First-principles data

crystal; symmetry; case; theory; result
Al2Sr3O6; I4/mmm; -; r²SCAN; "lowest Γ-point phonon frequency excluding acoustic modes (imaginary reported as negative) 100.3 cm^-1; κl,avg (300 K) 8.779 W m-1 K-1; κ_lat ⊥ c at 300 K 9.917 W m-1 K-1; lattice thermal conductivity in the c direction at 300 K 6.505 W m-1 K-1; mean κ_lat of the monoisotopic crystal at T = 300 K 8.808 W m-1 K-1"
RbNaTe; P-62m; -; PBEsol; lowest Γ-point phonon frequency excluding acoustic modes (imaginary reported as negative) -57.53 cm^-1
AuFePd2; P4/mmm; -; EAM (force field); lowest Γ-point phonon frequency excluding acoustic modes (imaginary reported as negative) 85.06 cm^-1
LaCuAs; P63/mmc; on the lattice of LaAgAs; HISS; lowest Γ-point phonon frequency excluding acoustic modes (imaginary reported as negative) 83.99 cm^-1
H4NF; P-43m; +1.5% shear strain between [110] and [001]; SevenNet-0 (machine-learned potential); lowest Γ-point phonon frequency excluding acoustic modes (imaginary reported as negative) 186.2 cm^-1
SnZnCu2SeTe3; Cm; biaxial ε∥ = +1%, (001) plane; PET-OMat-S (machine-learned potential); lowest Γ-point phonon frequency excluding acoustic modes (imaginary reported as negative) 49.59 cm^-1
rutile-type ZrO2; P42/mnm; -; PET-OMat-S (machine-learned potential); lowest Γ-point phonon frequency excluding acoustic modes (imaginary reported as negative) 76.62 cm^-1
Al3Ga3P2Sb4; P3m1; -1.5% [11-20] uniaxial strain; r²SCAN; lowest Γ-point phonon frequency excluding acoustic modes (imaginary reported as negative) 32.64 cm^-1